Simulation summary

| formula | case | theory | remark | result |
|---|---|---|---|---|
| (0001) face of ruthenium with 25% of its hcp hollows filled by oxygen in a 2×2 superstructure | F atom (bonded to Ta; one of 4 alike) of intact adsorbed TaF5, coverage 0.99 per nm² | PBEsol ΔSCF on r2SCAN+rVV10 geometries | not checked against measurements | core-level F 1s binding-energy shift (relative to F bonded to Ta in gaseous TaF5, a mean over 5 such atoms, after adding the adsorbate-free surface's work function) -3.31 eV |
| structurally distorted (100)-oriented cubic TaN with a bare surface | F atom (bonded to Ta of the surface; one of 4 alike) of reacted SF4 (split into S (on Ta) and 4 × F (on Ta)), coverage 0.65 per nm² | RPBE ΔSCF on r2SCAN+rVV10 geometries | not checked against measurements; the thin slab distorts; the surface is metastable, as it has a lower form; the slab is probably too thin, so it may be 0.4 eV off; other products may be lower | core-level F 1s binding-energy shift (relative to F bonded to S in gaseous SF4, a mean over 4 such atoms, after adding the adsorbate-free surface's work function) -6.38 eV |